Simulation summary

| Crystal | Case | Functional | Remark | Contact hyperfine parameter for O-17 [MHz] | Smallest-magnitude principal value of the ¹⁷O hyperfine tensor [MHz] | Principal ¹⁷O HFCC (middle in magnitude) [MHz] | Largest-magnitude principal value of the ¹⁷O hyperfine tensor [MHz] |
|---|---|---|---|---|---|---|---|
| a-InGaZnO<sub>4</sub> obtained at a quenching rate of 3 K ps⁻¹ | O atom (neighbours Zn at 1.94 Å (which has 4 O), Zn at 1.96 Å (5 O), In at 2.30 Å (5 O); 2.32 Å from the defect) at interstitial H (charge 0; as H on metal; nearest metals Zn at 1.8 Å, Zn at 1.9 Å, Ga at 2.5 Å, Zn at 2.8 Å and Ga at 3.2 Å) | LAK on r²SCAN geometries | a learned potential made the glass; the structure isn't a minimum in HSE06; this form is never the stable one in HSE06 | -51.0 | -20.0 | -21.0 | -113 |
| a-In–Ga–Zn–O with cation ratio In:Ga:Zn = 2:3:1 | O atom (neighbours Ga at 1.86 Å (which has 4 O), Ga at 1.87 Å (4 O), Ga at 1.88 Å (3 O); 3.61 Å from the defect) at an O vacancy holding one H (charge 0; as H on metal; the missing O was bonded to 1 In, 1 Ga and 1 Zn; nearest metals In at 1.9 Å, Zn at 2.1 Å, Ga at 2.3 Å, In at 3.3 Å and In at 3.4 Å) | LAK on r²SCAN geometries | not checked against measurements; a learned potential made the glass; it may ionize in a larger cell; this form is never the stable one in HSE06 | -53.7 | -45.7 | -45.8 | -69.6 |
| a-In–Ga–Zn–O with cation ratio In:Ga:Zn = 4:2:3 | O atom (neighbours Ga at 1.85 Å (which has 3 O), Zn at 2.03 Å (5 O), Zn at 2.07 Å (4 O), Zn at 2.22 Å (5 O); 3.2 Å from the defect) at an O vacancy (charge +1; the missing O was bonded to 1 In, 1 Ga and 2 Zn; nearest metals Ga at 1.9 Å, Zn at 2.2 Å, Zn at 2.2 Å, In at 2.9 Å and Ga at 3.2 Å) | LAK on r²SCAN geometries | not checked against measurements; a learned potential made the glass; this form is never the stable one in HSE06 | -39.2 | -23.9 | -24.2 | -69.4 |
| a-In–Ga–Zn–O with cation ratio In:Ga:Zn = 1:2:1 | O atom (neighbours Ga at 1.85 Å (which has 4 O), In at 2.12 Å (6 O), In at 2.13 Å (3 O); 3.08 Å from the defect) at an O vacancy (charge +1; the missing O was bonded to 1 In and 2 Ga; nearest metals In at 1.7 Å, Ga at 2.0 Å, Ga at 2.0 Å, Ga at 3.6 Å and Ga at 3.8 Å) | HSE06 on r²SCAN geometries | not checked against measurements; a learned potential made the glass; this form is never the stable one in HSE06 | -33.4 | -22.5 | -22.8 | -54.8 |
| a-In–Ga–Zn–O with cation ratio In:Ga:Zn = 3:2:1 | O atom (neighbours Zn at 1.93 Å (which has 4 O), Zn at 2.00 Å (4 O), In at 2.15 Å (6 O), In at 2.37 Å (6 O); H at 2.27 Å; 2.28 Å from the defect) at interstitial H (charge 0; as H on metal; nearest metals Zn at 1.7 Å, Ga at 2.5 Å, In at 2.8 Å, Ga at 2.9 Å and In at 2.9 Å) | LAK on r²SCAN geometries | a learned potential made the glass; this form is never the stable one in HSE06 | -70.0 | -31.0 | -31.0 | -149 |
| Ga<sub>2</sub>O<sub>3</sub> (amorphous) | O atom (neighbours Ga at 1.85 Å (which has 4 O), Ga at 1.85 Å (4 O), Ga at 2.05 Å (4 O); 2.84 Å from the defect) at an O vacancy (charge +1; the missing O was bonded to 3 Ga; nearest metals Ga at 1.8 Å, Ga at 1.9 Å, Ga at 2.6 Å, Ga at 3.1 Å and Ga at 3.5 Å) | LAK on r²SCAN geometries | not checked against measurements; a learned potential made the glass; this form is never the stable one in HSE06 | -91.0 | -81.0 | -81.0 | -111 |
| amorphous In-Ga-Zn oxide (In:Ga:Zn = 2:1:3) | O atom (neighbours Zn at 1.88 Å (which has 4 O), Zn at 1.93 Å (3 O), In at 2.13 Å (6 O); 2.49 Å from the defect) at interstitial H (charge 0; as H on metal; nearest metals Zn at 1.6 Å, Zn at 1.7 Å, Zn at 1.9 Å, Zn at 3.2 Å and Zn at 3.2 Å) | DFT-r2SCAN | a learned potential made the glass; the structure isn't a minimum in HSE06; this form is never the stable one in HSE06 | -26.2 | -10.0 | -10.4 | -58.1 |
| a-In–Ga–Zn–O with cation ratio In:Ga:Zn = 1:3:2 | O atom (neighbours Ga at 1.90 Å (which has 3 O), Ga at 1.93 Å (4 O), Zn at 2.11 Å (4 O), Ga at 2.21 Å (5 O); 2.8 Å from the defect) at an O vacancy (charge +1; the missing O was bonded to 1 Ga and 3 Zn; nearest metals Zn at 1.4 Å, Ga at 1.6 Å, Ga at 3.2 Å, Zn at 3.2 Å and Ga at 3.6 Å) | LAK on r²SCAN geometries | not checked against measurements; a learned potential made the glass; this form is never the stable one in HSE06 | -38.0 | -28.2 | -28.5 | -57.2 |
| a-In–Ga–Zn–O with cation ratio In:Ga:Zn = 1:4:1 | O atom (neighbours Zn at 1.89 Å (which has 4 O), Ga at 2.03 Å (5 O), Ga at 2.29 Å (5 O); H at 0.995 Å; 1.0 Å from the defect) at interstitial H (charge 0; as a hydroxyl; nearest metals Ga at 2.1 Å, Ga at 2.4 Å, Zn at 2.4 Å, Ga at 2.6 Å and Ga at 3.3 Å) | DFT-r2SCAN | not checked against measurements; a learned potential made the glass; it may ionize in a larger cell; this form is never the stable one in HSE06 | -79.0 | -66.0 | -66.0 | -103 |
| amorphous Ga-Zn mixed oxide with a molar Ga-to-Zn ratio of 2:1 | O atom (neighbours Ga at 1.81 Å (which has 4 O), Zn at 1.88 Å (4 O), Ga at 1.88 Å (3 O); 2.51 Å from the defect) at an O vacancy holding one H (charge 0; as H on metal; the missing O was bonded to 2 Ga and 2 Zn; nearest metals Ga at 1.9 Å, Zn at 2.1 Å, Ga at 2.1 Å, Zn at 3.2 Å and Ga at 3.2 Å) | DFT-r2SCAN | not checked against measurements; a learned potential made the glass; this form is never the stable one in HSE06 | -21.8 | -14.5 | -14.8 | -36.0 |
| a-In–Ga–Zn–O with cation ratio In:Ga:Zn = 2:1:2 | O atom (neighbours Ga at 1.83 Å (which has 3 O), In at 2.22 Å (5 O), In at 2.37 Å (6 O), In at 2.46 Å (6 O); 3.32 Å from the defect) at an O vacancy (charge +1; the missing O was bonded to 1 In and 2 Ga; nearest metals Ga at 1.7 Å, Ga at 1.9 Å, In at 2.6 Å, Ga at 3.1 Å and Zn at 3.4 Å) | LAK on r²SCAN geometries | not checked against measurements; a learned potential made the glass; this form is never the stable one in HSE06 | -43.0 | -30.3 | -30.9 | -67.7 |
| amorphous Ga-Zn mixed oxide with a molar Ga-to-Zn ratio of 1:1 | O atom (neighbours Ga at 1.87 Å (which has 4 O), Zn at 1.99 Å (3 O), Ga at 2.10 Å (5 O), Zn at 2.18 Å (4 O); 3.2 Å from the defect) at an O vacancy (charge +1; the missing O was bonded to 1 Ga and 3 Zn; nearest metals Zn at 1.9 Å, Zn at 2.0 Å, Zn at 2.1 Å, Ga at 2.1 Å and Ga at 3.2 Å) | LAK on r²SCAN geometries | not checked against measurements; a learned potential made the glass; this form is never the stable one in HSE06 | -47.5 | -39.8 | -40.0 | -62.7 |